Simulation summary

crystal & case & functional & dTS(C–H) of the bond cleaved in the reaction [Å] & lower bound on the imaginary frequency of the transition state [cm^-1] & ΔE_ZPE of the transition state with respect to the isolated reactants [eV] \\
\hline
clean (110) facet of W & reaction IiPr → C9H15N2* + H* (by C-H scission; IiPr = 1,3-diisopropylimidazol-2-ylidene), 1.13 nm² supercell & r2SCAN+rVV10 & 1.46 & 1116 & -0.21 \\